First-principles data

At the HSE06 level, H on O's site in hexagonal La2O3 (P-3m1) (on the 1a site with 6 La + 6 O neighbours at a mean 2.94 Å) (remark: this charge state isn't settled) shows a minimum H–La interatomic distance in charge state -1 of 2.79 Å and an off-center distance of the H dopant, charge state -1 of 0.00 Å.